* ordered AuGaS1.5Se0.5 (C2), at the lattice parameters of Ag2Ga2S3Se: r2SCAN (remark: without LO-TO splitting) top zone-centre optical mode 350 cm⁻¹
* RhLiNa2H6 (P-3m1), (0001) biaxial strain, ε = +1.6%: PBEsol (remark: without LO-TO splitting) top zone-centre optical mode 1890 cm⁻¹
* ordered In0.75Al0.25As0.5P0.5 (P3m1): r2SCAN (remark: without LO-TO splitting) top zone-centre optical mode 364 cm⁻¹
* CuW2Ta2 (I4/mmm): r2SCAN (remark: without LO-TO splitting) top zone-centre optical mode 204 cm⁻¹
* ordered Sc0.6In0.2Al0.2N (Imm2): PBEsol (remark: without LO-TO splitting) top zone-centre optical mode 673 cm⁻¹
* GeAsSe (Pnna), uniaxial strain ε = +2.25% along [010]: PET-OMat-S+D3(BJ) (machine-learned potential) (remark: without LO-TO splitting) top zone-centre optical mode 311 cm⁻¹
* SnBeBaO4 (Cm): MACE-MPA-0 (machine-learned potential) (remark: without LO-TO splitting) top zone-centre optical mode 766 cm⁻¹
* Ga2Se2S (Cm), (100) biaxial strain, ε = -1.5%: r2SCAN+D3(BJ) (remark: without LO-TO splitting) top zone-centre optical mode 358 cm⁻¹
* Al2GaSb3 (I-4m2), under an applied pressure of 1 GPa: PET-OMat-S (machine-learned potential) (remark: without LO-TO splitting) top zone-centre optical mode 337 cm⁻¹
* Ta2O5 (Pmmn), (001) biaxial strain, ε = -3%: PBEsol (remark: without LO-TO splitting) top zone-centre optical mode 1074 cm⁻¹
* NiTaHfSi3 (Amm2): HSE12s (remark: without LO-TO splitting) top zone-centre optical mode 392 cm⁻¹
* La2Ni4ZnGe3 (P-4m2), on the lattice of La2Rh4ZnGe3: r2SCAN (remark: without LO-TO splitting) top zone-centre optical mode 191 cm⁻¹